Calculated properties

compound  case  method  remark  result
(2×1)-reconstructed Si(100) carrying one H on every dimer atom  etch step (*Si)2(*SiH)SiF + HF(g) → (*Si)2SiF2 + *SiH2 (HF breaking the Si-Si dimer bond; biaxially strained by -2%), cell area 1.14 nm²  HSE06-D3(BJ)//r2SCAN+rVV10  r2SCAN+rVV10 missed its lab check on barriers  Ea from the adsorbed state 1.57 eV; transition-state energy relative to the separated reactants 1.25 eV; reverse activation energy 2.56 eV
α-cristobalite SiO2(101) with 4.9 single silanols per nm²  etch step (*O)2SiF2 + CH2F2(g) → (*O)SiF3 + *OCH2F (CH2F2 breaking the Si-O back bond; once the site has reacted with 1 HF), 1.63 nm² cell  RPBE//r2SCAN+rVV10  r2SCAN+rVV10 missed its lab check on barriers  Ea (from the adsorbed state) 2.57 eV; transition-state energy relative to the separated reactants 2.64 eV; reverse activation energy 2.00 eV; overall activation barrier ΔE‡ (largest uphill difference between any state and a subsequent one) 2.64 eV